Simulation summary

Ca5CuGa4 (P4/mmm, No. 123) by r²SCAN -> CIELAB lightness L* 84, a* (CIELAB colour) 1, CIELAB b* 13, CIELAB chroma 13
Ag4Zn2Ga5 (C2/m, No. 12) by r²SCAN -> CIELAB lightness L* 92, a* (CIELAB colour) 0.00, CIELAB b* 1, CIELAB chroma 1
SrCaMg2Au4 (R-3m, No. 166) by r²SCAN -> CIELAB lightness L* 83, a* (CIELAB colour) -2, CIELAB b* 1, CIELAB chroma 3
YMgAl (P-62m, No. 189) by r²SCAN -> CIELAB lightness L* 83, a* (CIELAB colour) -4, CIELAB b* 5, CIELAB chroma 6
BaIrZn2Al (P4/mmm, No. 123) by r²SCAN -> CIELAB lightness L* 70, a* (CIELAB colour) -2, CIELAB b* -2, CIELAB chroma 3
NbRhIr4 (Cmmm, No. 65) by r²SCAN -> CIELAB lightness L* 85, a* (CIELAB colour) 1, CIELAB b* 1, CIELAB chroma 2
perovskite LiNiH3 by r²SCAN -> CIELAB lightness L* 90, a* (CIELAB colour) -3, CIELAB b* 0.00, CIELAB chroma 3
La4MgAgZn2 (R-3m, No. 166) by r²SCAN -> CIELAB lightness L* 82, a* (CIELAB colour) -2, CIELAB b* 1, CIELAB chroma 3
Hf4C2BiAs (P-6m2) by r²SCAN -> CIELAB lightness L* 80, a* (CIELAB colour) -5, CIELAB b* 13, CIELAB chroma 14
Sc4Ru3Al (P4/mmm, No. 123) by r²SCAN -> CIELAB lightness L* 74, a* (CIELAB colour) 1, CIELAB b* 4, CIELAB chroma 4
MnNi9Ga2 (P4/mmm, No. 123) by r²SCAN -> CIELAB lightness L* 84, a* (CIELAB colour) 1, CIELAB b* 4, CIELAB chroma 4
Y4Pt3Zn (Pmm2) by r²SCAN -> CIELAB lightness L* 72, a* (CIELAB colour) 5, CIELAB b* -2, CIELAB chroma 5
InNb6S8 (P-3, No. 147) by r²SCAN -> CIELAB lightness L* 73, a* (CIELAB colour) -5, CIELAB b* 4, CIELAB chroma 7
MgHfAu2 (Fm-3m, No. 225) by r²SCAN -> CIELAB lightness L* 72, a* (CIELAB colour) 5, CIELAB b* 14, CIELAB chroma 15
V5CrMn4 (P4/mmm, No. 123) by r²SCAN -> CIELAB lightness L* 75, a* (CIELAB colour) 0.00, CIELAB b* -3, CIELAB chroma 3
Sr3Cu4Ga2 (C2/m, No. 12) by r²SCAN -> CIELAB lightness L* 83, a* (CIELAB colour) -2, CIELAB b* 5, CIELAB chroma 6
Cu2TiGa (F-43m, No. 216) by r²SCAN -> CIELAB lightness L* 70, a* (CIELAB colour) 0.00, CIELAB b* 6, CIELAB chroma 6
Ga3Al (Cmmm) by r²SCAN -> CIELAB lightness L* 98, a* (CIELAB colour) 0.00, CIELAB b* 0.00, CIELAB chroma 0.00
Ag5SbO4 (C2/m, No. 12) by r²SCAN -> CIELAB lightness L* 55, a* (CIELAB colour) 0.00, CIELAB b* -2, CIELAB chroma 2
Ti3Ta2C4 (C2/m, No. 12) by r²SCAN -> CIELAB lightness L* 76, a* (CIELAB colour) -2, CIELAB b* 4, CIELAB chroma 4
NdPdSn (P-62m) by r²SCAN -> CIELAB lightness L* 75, a* (CIELAB colour) 3, CIELAB b* 1, CIELAB chroma 3
Sc4Mg5Hf (P4/mmm) by r²SCAN -> CIELAB lightness L* 81, a* (CIELAB colour) -2, CIELAB b* -1, CIELAB chroma 3
Mg4BiSbN (Cmcm, No. 63) by r²SCAN -> CIELAB lightness L* 59, a* (CIELAB colour) -4, CIELAB b* -11, CIELAB chroma 11
Zr3Cu3Al2 (P-62m, No. 189) by r²SCAN -> CIELAB lightness L* 78, a* (CIELAB colour) -4, CIELAB b* 4, CIELAB chroma 5
Tb3Au3Ga8 (Immm, No. 71) by r²SCAN -> CIELAB lightness L* 83, a* (CIELAB colour) -1, CIELAB b* 1, CIELAB chroma 1
Cu3AsSe2S2 (Fmm2, No. 42) by r²SCAN -> CIELAB lightness L* 63, a* (CIELAB colour) 2, CIELAB b* -5, CIELAB chroma 5
Pd3Au2In8 (Cmmm, No. 65) by r²SCAN -> CIELAB lightness L* 84, a* (CIELAB colour) 0.00, CIELAB b* -2, CIELAB chroma 2
VWMo (C2/m) by r²SCAN -> CIELAB lightness L* 80, a* (CIELAB colour) 1, CIELAB b* -1, CIELAB chroma 1
PdAl3 (P21/m) by r²SCAN -> CIELAB lightness L* 84, a* (CIELAB colour) 1, CIELAB b* -1, CIELAB chroma 1
Sc5Zn2Bi (I4/mcm) by r²SCAN -> CIELAB lightness L* 71, a* (CIELAB colour) 3, CIELAB b* 3, CIELAB chroma 4
Sc3ZrSb4 (Cmmm, No. 65) by r2SCAN+rVV10 -> CIELAB lightness L* 72, a* (CIELAB colour) 0.00, CIELAB b* 1, CIELAB chroma 1
SmPtAl (Pnma, No. 62) by r²SCAN -> CIELAB lightness L* 77, a* (CIELAB colour) 2, CIELAB b* 2, CIELAB chroma 3